{"formula": "clean ruthenium (0001) surface", "case": "trihydrido(trimethylamine)aluminium adsorbed on a full inhibitor layer of (dimethylamino)trimethylsilane (bound by SiMe3(NMe2) → SiC5H14N* + ½ H2; 1.9 per nm²), less one molecule per cell,, 1.57 nm² periodic slab model", "xc": "transition-state theory on rev-vdW-DF2//r2SCAN+rVV10", "remark": "not checked against measurements; with estimated vibrations", "Arrhenius activation energy of molecular desorption at 250 °C [eV]": 3.37, "common logarithm of k_des in s⁻¹ for the molecularly adsorbed species leaving intact at 150 °C": -23.2, "common logarithm of k_des in s⁻¹ for the molecularly adsorbed species leaving intact at 250 °C": -15.5, "common logarithm of k_des in s⁻¹ for the molecularly adsorbed species leaving intact at 350 °C": -10.3}
{"formula": "clean tungsten (110) surface", "case": "reaction Hf(MeCp)2Me(OMe) → Hf(MeCp)2(OMe)* + Me* (Hf(MeCp)2Me(OMe) = methoxo(methyl)bis(methylcyclopentadienyl)hafnium) at a full inhibitor layer of aniline (bound by aniline → C6H6N* + ½ H2; 2.7 per nm²), 1.48 nm² periodic slab model", "xc": "r2SCAN+rVV10", "remark": "not checked against measurements; from a constrained structure, not a true saddle; its electronic state is in doubt", "transition-state energy relative to the separated reactants [eV]": 2.39, "ΔE‡ (from the adsorbed state) [eV]": 3.39, "ΔE_TS, inhibited minus uninhibited surface, each at its best site [eV]": 5.47}
{"formula": "Cu(100) + ½ ML Cl (4-fold hollow, c(2×2))", "case": "reaction Ru(tmm)(CO)3 → Ru(tmm)(CO)2* + CO* (and then CO leaves to the gas; Ru(tmm)(CO)3 = tricarbonyl(trimethylenemethane)ruthenium), A = 1.01 nm², P = 10 Pa", "xc": "transition-state theory on optB88-vdW//r2SCAN+rVV10", "remark": "not checked against measurements", "Arrhenius activation energy for product desorption into the gas phase at 250 °C [eV]": 0.60, "log10 k in s⁻¹ for the product desorption step at 250 °C": 9.9}
{"formula": "amorphous HfO2 surface with an OH density of 6.7 nm⁻²", "case": "reaction [C3H7O]* + HfCl4 → Cl* + [C3H7O]HfCl3 at a full inhibitor layer of isopropanol (bound by iPrOH + OH* → C3H7O* + H2O; 5.0 per nm²), 1.19 nm² periodic slab model", "xc": "HSE06-D3(BJ)//r2SCAN+rVV10", "remark": "not checked against measurements; one patch of a glass that a learned potential made; other bonds change too", "reaction energy from the separated reactants to the adsorbed products [eV]": -0.79, "ΔE_r for non-interacting reactants going to non-interacting products [eV]": 0.08}
{"formula": "bare TiN(100)", "case": "WCl5 adsorbed on a full inhibitor layer of acetic acid (bound by AcOH → C2H3O2* + ½ H2; 5.6 per nm²), less one molecule per cell,, 1.78 nm² cell", "xc": "rev-vdW-DF2//r2SCAN+rVV10", "remark": "not checked against measurements; its electronic state is in doubt", "adsorption energy of the intact molecule, negative when bound [eV]": -2.21}
{"formula": "amorphous WO3 with 4.1 OH per nm² (a model of tungsten's native oxide), carrying the product of O-H* + Ru(EtCp)(NC4H4) → O-Ru(EtCp)* + pyrrole", "case": "reaction Ru(EtCp)* + H2 → RuH* + EtCpH, A = 1.46 nm², P = 10 Pa", "xc": "transition-state theory on HSE06-D3(BJ)//r2SCAN+rVV10", "remark": "not checked against measurements; a structure isn't fully relaxed; one patch of a glass that a learned potential made; the reference surface relaxed to a lower form; with estimated vibrations", "Arrhenius activation energy for product desorption into the gas phase at 250 °C [eV]": 3.19, "log10 k in s⁻¹ for the product desorption step at 250 °C": -11.8}
{"formula": "a-Si3N4 surface bearing 4.3 NH2 groups and 4.3 NH groups per nm²", "case": "reaction [C2H3O2]* + MoCp2H2 → H* + [C2H3O2]MoH(C5H5)2 (MoCp2H2 = bis(cyclopentadienyl)dihydridomolybdenum) at a full inhibitor layer of acetic acid (bound by AcOH + NH2* → C2H3O2* + NH3; 4.3 per nm²), less one molecule per cell,, A = 1.16 nm², P = 10 Pa", "xc": "transition-state theory on HSE06-D3(BJ)//r2SCAN+rVV10", "remark": "not checked against measurements; its edge-sharing tetrahedra may be unusually reactive; one patch of a glass that a learned potential made; the slab has a lower form; with estimated vibrations", "Arrhenius activation energy for product desorption into the gas phase at 250 °C [eV]": 1.16, "log10 k in s⁻¹ for the product desorption step at 250 °C": 8.5}
{"formula": "amorphous SiO2 surface with an OH density of 4.1 nm⁻²", "case": "tetrakis(dimethylamido)hafnium adsorbed on a full inhibitor layer of (dimethylamino)dimethyl(octyl)silane (bound by SiMe2(nOct)(NMe2) + H* → SiC10H23* + C2H7N; 2.8 per nm²), less one molecule per cell,, 1.45 nm² periodic slab model", "xc": "transition-state theory on HSE06-D3(BJ)//r2SCAN+rVV10", "remark": "not checked against measurements; a better pose may have been missed; one patch of a glass that a learned potential made; the reference layer relaxed to a lower form; the slab has a lower form; with estimated vibrations", "Arrhenius activation energy of molecular desorption at 250 °C [eV]": 0.74, "common logarithm of k_des in s⁻¹ for the molecularly adsorbed species leaving intact at 150 °C": 10.3, "common logarithm of k_des in s⁻¹ for the molecularly adsorbed species leaving intact at 250 °C": 12.0}
{"formula": "distorted bare cubic TaN(100) surface", "case": "reaction Ta(NMe2)5 → Ta(NMe2)4* + NMe2* (Ta(NMe2)5 = pentakis(dimethylamido)tantalum) at a full inhibitor layer of acetic acid (bound by AcOH → C2H3O2* + ½ H2; 5.2 per nm²), 1.54 nm² periodic slab model", "xc": "optB88-vdW//r2SCAN+rVV10", "remark": "not checked against measurements; from a constrained structure, not a true saddle; its electronic state is in doubt; the ideal slab's distortion is peculiar to this cell", "transition-state energy relative to the separated reactants [eV]": 3.44, "ΔE‡ (from the adsorbed state) [eV]": 4.21, "ΔE_TS, inhibited minus uninhibited surface, each at its best site [eV]": 5.79}
{"formula": "non-crystalline TiO2 with 4.1 OH nm⁻², on which O-H* + MoOCl4 → O-MoOCl3* + HCl has taken place", "case": "H2 adsorbed, 1.46 nm² periodic slab model", "xc": "r2SCAN+rVV10", "remark": "one patch of a glass that a learned potential made", "closest H···Ti contact, H of the molecule to Ti of the surface [Å]": 3.31, "Bader charge of the adsorbate [e]": 0.00}
{"formula": "amorphous MoO3 with 4.1 OH per nm² (a model of molybdenum's native oxide)", "case": "bis(ethylcyclopentadienyl)ruthenium adsorbed on a full inhibitor layer of aniline (bound by aniline + OH* → C6H6N* + H2O; 2.7 per nm²), 1.46 nm² cell, gas at 10 Pa", "xc": "transition-state theory on rev-vdW-DF2//r2SCAN+rVV10", "remark": "not checked against measurements; one patch of a glass that a learned potential made; with estimated vibrations", "log10 θ_mol,eq (fractional, non-reactive) at 250 °C": -7.3}
{"formula": "Ge(100)-(2×1), with one H on each dimer atom", "case": "reaction PH2(tBu) → PH(tBu)* + H* (PH2(tBu) = (tert-butyl)phosphine), 1.28 nm² cell", "xc": "HSE06-D3(BJ)//r2SCAN+rVV10", "remark": "not checked against measurements", "reaction energy from the separated reactants to the adsorbed products [eV]": -0.51}
{"formula": "pristine NiAl(110)", "case": "MoCl5 adsorbed on a full inhibitor layer of butanethiol (bound by BuSH → C4H9S* + ½ H2; 6.5 per nm²), A = 0.92 nm², P = 10 Pa", "xc": "transition-state theory on optB88-vdW//r2SCAN+rVV10", "remark": "not checked against measurements; the adsorbed precursor is ionized, so this holds only at about one per cell; with estimated vibrations", "log10 θ_mol,eq (fractional, non-reactive) at 400 °C": -4.4}
{"formula": "OH-covered wurtzite CoO(0001) (5.7 bridging OH/nm²) as a model for the native oxide on Co", "case": "reaction O-H* + MoO2Cl2 → O-MoO2Cl* + HCl at a full inhibitor layer of aniline (bound by aniline + OH* → C6H6N* + H2O; 3.6 per nm²), less one molecule per cell,, 1.40 nm² periodic slab model", "xc": "r2SCAN+rVV10", "remark": "not checked against measurements; the reference layer relaxed to a lower form", "transition-state energy relative to the separated reactants [eV]": -0.92, "ΔE‡ (from the adsorbed state) [eV]": 1.32, "ΔE_TS, inhibited minus uninhibited surface, each at its best site [eV]": 0.72, "reaction energy from the separated reactants to the adsorbed products [eV]": -1.14, "ΔE_r for non-interacting reactants going to non-interacting products [eV]": -0.66}
{"formula": "SiC (4H polytype, (0001) surface, one H bound to each top Si)", "case": "reaction Ru(tmm)(CO)3 → Ru(tmm)(CO)2* + CO (Ru(tmm)(CO)3 = tricarbonyl(trimethylenemethane)ruthenium), A = 0.98 nm², P = 10 Pa", "xc": "transition-state theory on optB88-vdW//r2SCAN+rVV10", "remark": "r2SCAN+rVV10 missed its lab check on sticking probabilities; on the hexagonally stacked one of this polytype's two terraces", "log10 of the site-normalized net reaction rate in s⁻¹ at 150 °C, with competing channels neglected": -15.4, "log10 of the site-normalized net reaction rate in s⁻¹ at 250 °C, with competing channels neglected": -12.2, "log10 of the site-normalized net reaction rate in s⁻¹ at 350 °C, with competing channels neglected": -10.0, "log10 of the site-normalized net reaction rate in s⁻¹ at 450 °C, with competing channels neglected": -8.4}
{"formula": "hydroxylated h-La2O3(0001) with 10.0 OH nm⁻²", "case": "reaction MoCl5 → MoCl4* + Cl* at a full inhibitor layer of aniline (bound by aniline + OH* → C6H6N* + H2O; 3.3 per nm²), 1.20 nm² periodic slab model", "xc": "HSE06-D3(BJ)//r2SCAN+rVV10", "remark": "not checked against measurements; a surface atom is drawn up, over an unknown barrier; other bonds change too; the inhibitors move aside, over an unknown barrier; the slab has a lower form; the surface has many forms, and lower ones may exist", "reaction energy from the separated reactants to the adsorbed products [eV]": -1.10}